Simulation summary

gallium mononitride (GaN), cadmium-indium pair (Cd_Ga–In_Ga), charge +1, spin 1, about C1 symmetry, nucleus: Ga with 4 N at 1.93 to 1.95 Å, 5.19 Å from the atom with the most spin | PBEsol on HSE06 geometries (remark: the isotropic part lacks core polarization) | A_iso(⁶⁹Ga) -22.0 MHz | b(⁶⁹Ga) (axial hf term, A∥ = a + 2b) 0.84 MHz